When In2Ga4PSb3As2 (Pm) is calculated with DFT (PBE), the energy of mixing from In2Ga4PAs5 and In2Ga4PSb5 in the Pm structure is 26.63 meV/atom.